Simulation summary

Formula	Space group	Method	Theoretical absolute offset from 1.7 eV of the G₀W₀ energy gap E_g including spin-orbit interaction [eV]
KGeSiH	P3m1	derived from G₀W₀@r2SCAN (with r2SCAN's spin-orbit coupling added)	0.77